First-principles data

MS0 gives the (11-20) surface plane of PtNi2Si3 (platinum nickel silicide) (R3m, No. 160) (3.7 Å slab) (remark: doubtful: the cells may differ in a second way, such as a distortion that only some of them made, so their differences needn't come from the stated change) a work function of 4.8 eV. r2SCAN gives V_{H}[0] in Sc2CrH6 (scandium chromium hydride) (Fm-3m, No. 225) (36 atoms per supercell, pure elements as reference) a formation energy of 1.5 eV. r2SCAN0 gives V_{I}[0] (5-fold site) in Li2SnI4 (lithium tin iodide) (P-1, No. 2) (35-site supercell) (remark: doubtful) a calculated widest gap near the Fermi level of 1.900 eV. HSE06 gives BaTa6O16 (barium tantalum oxide) (Amm2, No. 38) a lattice constant a of 3.872 Å, a lattice constant b of 10.28 Å and a lattice constant c of 15.10 Å. r2SCAN gives Hf3Pt2NiAl3 (P-62m) a volume of 17 Å³/atom. WC predicts that V_{Si}[0] (site 2 of 5) in Ge5 Si7 (P2, No. 3) (supercell size: 48 atoms, chemical potential limit: Ge-rich) (remark: doubtful: it includes the strain energy of another functional's geometry) has a formation energy of 3.0 eV. EAM (force field) predicts that the (110) surface plane of intermetallic Fe2CoPt2Ni (P4mm, No. 99) (7.5 Å slab) has a surface energy of 2.4 J/m2. r2SCAN gives the (010) surface of Sc2Ga3AlN6 (Cmmm) (6.4 Å film) an electron affinity of 3.5 eV. r2SCAN+rVV10 gives the (010) surface plane of Pb4 S3 Se2 Sn1 (Cm, No. 8) (8.4 Å slab) an electron affinity of 3.3 eV. CHGNet 0.3.0 (machine-learned potential) gives ZrIn3 (I4/mmm) a volume of 23 Å³/atom. r2SCAN predicts that intermetallic ZrV4W (F-43m, No. 216) has a lattice constant a of 7.147 Å. PBEsol gives the (110) surface plane of Sc4TiSb5 (scandium titanium antimonide) (I4/mmm, No. 139) (11.5 Å slab) a surface energy of 0.6 J/m2. LDA gives the (101) surface of Mn2AgAl3 (P4/mmm) (10.7 Å film) a density of states within about 0.2 eV of the Fermi level of 0.603 states/eV per atom, a spin polarisation near the Fermi level of -20.52 % and a largest spin moment on one atom of 3.988 μB. SevenNet-0 (machine-learned potential) gives B1 Co6 Si2 (P-62m, No. 189) (remark: doubtful: it relaxed to a cell whose proportions differ from the given one's by over 8%) a volume of 10 Å³/atom. r2SCAN predicts that Ga_{Zn} in As1 Sb1 Sn1 Zn1 (Cc, No. 9) (substituted fraction x = 1/8) has a lattice constant a of 8.648 Å, a lattice constant b of 8.661 Å, a lattice constant c of 7.490 Å, a mean distance from the doped site to its 4 nearest neighbours of 2.588 Å and a change in volume per atom of 1.088 %. PBEsol predicts that H_{i}[0] in ordered Sr0.5Ca0.5CuF4 (I-4, No. 82) (24-site supercell) has a calculated widest gap near the Fermi level of 2.787 eV and a calculated gap between filled and empty levels of 0.000 eV. In experiments on undoped MgGeP2 (sphalerite, F-43m), the band gap is 2.0 eV. HSE06 predicts that Bi_{P} in chalcopyrite MgGeP2 (3.12% Bi-doped) has a calculated widest gap near the Fermi level of 1.889 eV and a calculated gap between filled and empty levels of 1.889 eV. HSE12s predicts that Nb_{Ti} (site 2 of 2) in Ti3MoCo2Si3 (titanium molybdenum cobalt silicide) (Amm2, No. 38) (substituted fraction x = 1/12) has a density of states within about 0.4 eV of the Fermi level of 0.347 states/eV per atom. r2SCAN predicts that Zr substituting for Ta (6-fold site) in Ta3C2 (R-3m) (1 in 21) has a density of states within about 0.4 eV of the Fermi level of 0.301 states/eV per atom. PBEsol gives intermetallic AuCuSn3 (P-1, No. 2) a lowest optical phonon at the zone centre (negative if imaginary) of 34.97 cm⁻¹. HSE06 predicts that Y6In3O2 (yttrium indium oxide) (I4/mmm, No. 139) has a calculated band gap of 0.0 eV. LDA predicts that the (100) surface plane of intermetallic WMoCr (P4/nmm, No. 129) (9.1 Å slab) has a density of states within about 0.2 eV of the Fermi level of 0.966 states/eV per atom. LDA gives As_{N} in La6In2N (lanthanum indium nitride) (Fm-3m, No. 225) (substituted fraction x = 1/4) a density of states within about 0.4 eV of the Fermi level of 1.004 states/eV per atom. HSE06 predicts that Hf_{Sr} in As3 Cu4 Ge1 Sr2 (C222, No. 21) (substituted fraction x = 1/6) (remark: doubtful: it includes the strain energy of another functional's geometry) has a substitution energy of 1.6 eV. HSE06+D3(BJ) predicts that Pt1 S1 Te3 Ti1 (P3m1, No. 156) has a density of states within about 0.4 eV of the Fermi level of 0.322 states/eV per atom, a spin polarisation near the Fermi level of 50.70 % and a largest spin moment on one atom of 0.255 μB. PET-OMat-S (machine-learned potential) gives V_{S}[0] (site 2 of 7) in ordered TaWS3.5Te0.5 (P1, No. 1) (24 atoms per supercell, pure elements as reference) (remark: doubtful: it includes the strain energy of another functional's geometry) a formation energy of 3.5 eV. LDA gives a (001) slab of Ba2CoN2 (barium cobalt nitride) (about 13 Å thick, orientation given in the ordered crystal's axes, with carbon in place of the outermost nitrogen) an ionization potential of 2.6 eV. LDA predicts that the (10-10) surface of Y2ZrN3 (P-3m1) (11.6 Å film) has a calculated band gap of 0.0 eV. SevenNet-0 (machine-learned potential) gives Br_{O} in 3R-AgAlO2 (substituted fraction x = 1/14) a substitution energy of 3.7 eV. r2SCAN+rVV10 predicts that Co_{Pd}[0] in PdPtCo2Ge2 (palladium platinum cobalt germanide) (P4mm, No. 99) (24 atoms per supercell, pure elements as reference) has a formation energy of 0.7 eV. HSE06 gives Co_{Ni} (6-fold site) in intermetallic La7Ni16 (Fmm2, No. 42) (substituted fraction x = 1/32) a density of states within about 0.4 eV of the Fermi level of 0.416 states/eV per atom. PET-OMat-S (machine-learned potential) predicts that a neutral Ca-on-Y antisite in CaYAgCu (F-43m) (32-atom cell, from the pure elements) has a formation energy of 0.0 eV.